Computed values

We ran PBE0 on HfRh3 (Pm-3m) and found that its Debye characteristic temperature is 434 K. Experimentally, it has a Debye temperature of 400 K (calorimetric, annealed 3 h at 1700 C).

We ran r2SCAN0 on gadolinium gallium garnet (Ia-3d) and found that its Debye characteristic temperature is 528 K. Experimentally, it has a Debye temperature of 512 K (garnet, single crystal, from elastic constants, from measured elastic constants, Brillouin scattering).